Compound  Symmetry  Case  Method  Remark  Surface energy [J m⁻²]
CoCuV  No. 44  (010)-oriented surface, 3.5-Å-thick slab  PBE  doubtful: it includes the strain energy of another functional's geometry  2.85
MnCuZn2  P4/mmm  (110) surface, 7.7 Å film  PBEsol  doubtful: it includes the strain energy of another functional's geometry  1.68
ordered Sn0.5Ge0.5Te  No. 8  (010)-oriented surface, 10.7-Å-thick slab  revPBE  -  0.23
α-NbPd3  -  (100)-oriented surface, 3.9-Å-thick slab  PBE  doubtful: it includes the strain energy of another functional's geometry  1.95